compound; symmetry; system; method; HSE06 refractive index at 589 nm (for photon energies below the direct gap); Δn at 589 nm (HSE06 bands, for hν < direct E_g)
beta-gallia; -; wavelength: 589; HSE06 with independent particles, at 589 nm; 1.86; 0.023
magnesium hafnate (MgHfO3); R-3; wavelength: 589; HSE06 with independent particles, at 589 nm; 1.89; 0.078